Calculated properties

Calculations on an isolated sheet of PoBiBr [P3m1] (2-layer-thick film) with rVV10 yield a m_e* of 0.20 m_0.
Calculations on the Fe_Si defect in high-pressure clinoenstatite (magnesium metasilicate) (x_Fe = 25%) with r2SCAN yield a net spin magnetic moment per cell of 4 Bohr magnetons and a maximum site-projected spin moment of 3.045 Bohr magnetons.
Calculations on TaCoNiAl [F-43m] with PBEsol+DMFT yield a max. long-lived d moment (PM state) of 0.360 Bohr magnetons and a largest instantaneous d-shell moment m_inst of 1.438 Bohr magnetons.
Calculations on a (100) slab of Ta2WTiC4 (~9 Å thick) with r2SCAN (remark: doubtful) yield a mean density of states in a window of roughly ±0.2 eV centred on E_F of 0.382 states/eV per atom.
Calculations on AgBiSF2 [Cmcm] with B1WC yield a calculated widest gap in the density of states around E_F of 3.209 eV and a calculated electronic gap between occupied and empty levels of 3.209 eV.
Calculations on PdCrO4 [Cmmm] with AM05 yield a mean density of states in a window of roughly ±0.2 eV centred on E_F of 0.416 states/eV per atom, a spin polarization around the Fermi energy of 32.95 % and a maximum site-projected spin moment of 1.574 Bohr magnetons.
With LDA, we obtain for the (10-10) surface of MgSc2N [P63/mmc] (8.3 Å film) a calculated energy gap of 0.00 eV.
With mBJ, we obtain for Hf substituting for Ga in α-Ga2O3 [R-3c] (25% Hf) a net spin magnetic moment per cell of 1 Bohr magnetons and a maximum site-projected spin moment of 0.456 Bohr magnetons.
Calculations on the (110) face of LaYNi2Ge4 [Amm2] (film 7.4 angstroms in thickness) with r²SCAN+rVV10 yield a calculated energy gap of 0.00 eV.
Calculations on Ag2Cr2SiS6 [C2/m] with PBEsol+DMFT (remark: not the ground state) yield a max. long-lived d moment (PM state) of 3.095 Bohr magnetons and a largest instantaneous d-shell moment m_inst of 3.310 Bohr magnetons.
Calculations on a neutral N vacancy (site 1 of 2) in Ta2N [P-31m] (27-atom cell, N-rich) with r2SCAN yield a defect formation energy of 3.48 eV.
Calculations on Sr4Pd8InGa3 [Fmm2] with PET-OMat-S (machine-learned potential) yield an isotropic shear modulus μ (Hill approximation) of 21.02 GPa, a Young's modulus (Voigt–Reuss–Hill average) of 55.20 GPa, a highest zone-center phonon frequency of the computed cell of 214.8 cm⁻¹, an enthalpy of mixing ΔH_mix from the Pmmn end members SrPd2In and SrPd2Ga of 2.924 meV per atom, a polycrystalline Poisson's ratio ν (Hill average) of 0.313 and a polycrystalline longitudinal sound velocity of 3.359 km s⁻¹.